Computed values

Compound & Space group & Case & Theory & Remark & Electron affinity χ [eV] \\
\hline
MgCd$_{2}$Se$_{3}$ & #12 & (100) surface plane, 11.8 Å film & LDA & - & 4.6 \\
CrSeI & #11 & 2D sheet, 1 layer & HSE12s & - & 4.4 \\
wurtzite AlP & P63mc & (11-20) surface, 15.4 Å film & revTPSS & - & 3.8 \\
AlAsSiS & - & Ga at the Al position in a sheet, 1 in 12 & HSE12s & doubtful & 3.9 \\